Formula & Space group & Case & Method & Result \\
\hline
cubic La6Ga2NO & Fm-3m, #225 & neutral lanthanum-site vacancy (V_La), 30-atom cell & r²SCAN & D(E) averaged from about 0.4 eV below to about 0.4 eV above E_F 0.586 states/eV per atom \\
tetragonal Sc2HfCu & P4/mmm, #123 & (110) face, 4.4 Å film & HSEsol+SOC & work function φ 3.12 eV \\
MgNiIn & Pnma & (100) surface, 8.5 Å film & r²SCAN & D(E) averaged from about 0.2 eV below to about 0.2 eV above E_F 0.712 states/eV per atom \\
orthorhombic Y6Rh5Pd & Cmmm, #65 & neutral palladium on the rhodium site (Pd_Rh) (site 2 of 3), 36-atom cell & r²SCAN & average outward displacement of the defect's nearest neighbors 0.021 Å; largest displacement of a host atom 0.022 Å \\